Calculated properties

Calculations on a (10-10)-oriented surface of hexagonal magnesium nickel silicide (Mg$_{2}$NiSi) (P6$_{3}$/mmc, hexagonal) (7.1 Å thick film) with v2-sregTM yield a vacuum work function of 3.59 eV.
With DFT (r2SCAN), we obtain for a (10-11)-oriented surface of trigonal WMoRu$_{6}$ intermetallic (P-3m1, trigonal) (8.3 Å thick film) a vacuum work function of 4.77 eV.
Calculations on a (10-10)-oriented surface of trigonal Ru$_{3}$Ir$_{2}$Co intermetallic (P-3m1, trigonal) (4.6 Å thick film) with r2SCAN+rVV10 yield a vacuum work function of 4.89 eV.
Calculations on the (001) surface of TaMo3 (P4/nmm) (12.7 Å film) with hybrid DFT (HSE06) yield a vacuum work function of 3.91 eV.
Calculations on a free-standing 2D crystal of monoclinic NbW$_{2}$S$_{3}$Te$_{3}$ (Cm, monoclinic) (number of layers: 2) with optB86b-vdW (remark: doubtful) yield a vacuum work function of 5.09 eV.
Calculations on a (001)-oriented surface of orthorhombic Sc$_{3}$SeS$_{2}$ (Immm, orthorhombic) (16.7 Å thick film) with DFT (r2SCAN) yield a vacuum work function of 2.90 eV.
With vdW-DF3-opt1, we obtain for a (110)-oriented surface of cubic NiCuZnAl intermetallic (F-43m, cubic) (6.1 Å thick film) a vacuum work function of 4.92 eV.
Calculations on a (111) thin film of YbTl$_{3}$ intermetallic (thickness ~8 Å, Pb replacing the outermost Tl atoms) with DFT (PBEsol) (remark: doubtful) yield a vacuum work function of 3.82 eV.
Calculations on the (110) surface of Cr4Rh4Ni5 (I4/m) (13.0 Å film) with DFT (r2SCAN) yield a vacuum work function of 4.23 eV.
With r2SCAN+SOC, we obtain for a (311)-oriented surface of cubic Pd$_{3}$In intermetallic (Pm-3m, cubic) (6.0 Å thick film) a vacuum work function of 4.50 eV.
Calculations on a (110)-oriented surface of CrB-type HfAl (Cmcm, orthorhombic) (12.3 Å thick film) with vdW-DF-cx yield a vacuum work function of 3.37 eV.
Calculations on a (110)-oriented surface of orthorhombic V$_{3}$PN (Cmcm, orthorhombic) (8.8 Å thick film) with HISS yield a vacuum work function of 3.78 eV.